Computed values

1. 4H-SiC, niobium-on-silicon substitution (Nb_Si), 4H polytype, charge 0, spin 1/2, on the quasi-cubic site of Si, about C1 symmetry, nucleus: Si with 4 C at 1.86 to 1.91 Å, 3.03 Å from the atom with the most spin: r2SCAN on HSE06 geometries (remark: not fully relaxed) N↑ − N↓ in the atom's Voronoi cell 0.016 electrons